Calculated properties

Within r²SCAN, Si: the Si(001) surface with 2 Ge, 1 Si and 2 H added, structure 063aeb is found to have an energy change from the start of -2.26 eV.
Within PBEsol, HfO2: the (−111) surface of monoclinic HfO2 with 5 F and 1 H added, and 2 O removed, structure 79d062 is found to have an energy change from the start of -0.29 eV.
SiO2: α-quartz with 1 O and 3 H added, and 1 Si removed, structure 5003ff was studied in PBEsol, where its energy change from the start equals -0.32 eV.
SiC: 4H-SiC with 2 Al, 1 C and 1 N added, and 2 Si removed, in charge state −2, structure 60666f was studied in PBEsol, where its energy change from the start equals 0.49 eV.
GaN: GaN with 1 C, 1 Mg and 1 H added, and 2 Ga removed, in charge state +1, structure 7984ea was studied in PBEsol, where its energy change from the start equals -2.05 eV.
Ge: the Ge(001) surface with 3 O and 2 H added, structure 20a9ef was studied in PBEsol, where its energy change from the start equals -0.34 eV.
Within r²SCAN, Cu: the Cu(100) surface with 1 Cu, 1 O and 1 H added, structure 0b3895 is found to have an energy change from the start of -1.25 eV.
Within r²SCAN, Ru: the Ru(0001) surface with 1 C and 3 O added, structure 670a8a is found to have an energy change from the start of -0.52 eV.